Computed values

At the RPBE level, the L12-Al<sub>3</sub>Sc(111)/O (27.7 nm⁻²)/L12-Al<sub>3</sub>Sc(111) stack (sequence from the lowest layer up, close-packed rows parallel, top and bottom leads aligned) (remark: the same calculation in r2SCAN missed its lab check; an idealized interface; the parted faces rebuild; a lower structure may exist) shows a work of separation along the weakest cleavage plane of 1.76 J/m^2.
At the DFT (PBEsol) level, the Σ43 (335)[1-10] symmetric tilt grain boundary in fcc Cu (remark: not checked against measurements; the work of separation may be too high; may not be converged; may depend on the cell's size) shows an ideal work of separation of 3.00 J/m^2.
At the DFT (PBEsol) level, the Σ21 (4-21)[11-2] symmetric tilt grain boundary in bcc Ta (remark: not checked against measurements) shows an ideal work of separation of 4.34 J/m^2.
At the DFT (r2SCAN) level, the Σ41 (910)[001] symmetric tilt grain boundary in fcc Ir (remark: not checked against measurements) shows an ideal work of separation of 4.68 J/m^2.
According to DFT (r2SCAN), the Σ61 (650)[001] symmetric tilt grain boundary in fcc Al (remark: not checked against measurements) has an ideal work of separation of 1.85 J/m^2.
According to DFT (PBEsol), the Σ3 [1-10] asymmetric tilt grain boundary with boundary planes (110) and (114) in bcc Nb (remark: not checked against measurements) has an ideal work of separation of 3.86 J/m^2.
At the DFT (PBEsol) level, the Σ15 (5-12)[11-2] symmetric tilt grain boundary in bcc Mo (remark: not checked against measurements) shows an ideal work of separation of 4.82 J/m^2.
According to DFT (PBEsol), the Σ9 (111)/(-1-15)[1-10] asymmetric tilt grain boundary in CsCl-type NiAl (remark: not checked against measurements) has an ideal work of separation of 3.87 J/m^2.
At the RPBE level, the Σ53 (6-41)[11-2] symmetric tilt grain boundary in bcc W (remark: not checked against measurements) shows an ideal work of separation of 4.24 J/m^2.
At the DFT (PBEsol) level, the Σ35 (513)[11-2] symmetric tilt grain boundary in rock-salt TiC (remark: not checked against measurements) shows an ideal work of separation of 4.38 J/m^2.
At the DFT (r2SCAN) level, the fcc Rh(111)/Rh(111) interface with 12.4 × 10¹⁴ Si atoms/cm² between the two sides (bottom to top, close-packed rows parallel, leads twinned) (remark: this method missed its lab check; an idealized interface; it has moments that may be an artifact; a lower structure may exist) shows a work of separation along the weakest cleavage plane of 3.60 J/m^2.
At the DFT (r2SCAN) level, the Σ31 (651)[-111] symmetric tilt grain boundary in bcc Fe (remark: not checked against measurements; r2SCAN probably overstates its magnetism; may depend on the cell's size) shows an ideal work of separation of 4.11 J/m^2.
According to RPBE, the Σ11 (113)[1-10] symmetric tilt grain boundary in CsCl-type IrAl (remark: not checked against measurements) has an ideal work of separation of 3.10 J/m^2.
According to DFT (PBEsol), the rock-salt MgO Σ3 (55-7)/(-1-13)[1-10] asymmetric tilt grain boundary (remark: not checked against measurements) has an ideal work of separation of 2.36 J/m^2.
At the RPBE level, the rock-salt TiN Σ3 (110)/(114)[1-10] asymmetric tilt grain boundary (remark: not checked against measurements) shows an ideal work of separation of 2.68 J/m^2.
At the DFT (r2SCAN) level, the Σ43 (335)[1-10] symmetric tilt grain boundary in fluorite NiSi2 (remark: not checked against measurements) shows an ideal work of separation of 1.76 J/m^2.